In3 Se1 in R-3m, #166 by r2SCAN+rVV10 -> absorptive part of the interband relative permittivity at 0.5 eV 36, absorptive part of the interband relative permittivity at 0.75 eV 29, absorptive part of the interband relative permittivity at 1 eV 34, absorptive part of the interband relative permittivity at 1.25 eV 33, absorptive part of the interband relative permittivity at 1.5 eV 32, absorptive part of the interband relative permittivity at 2 eV 25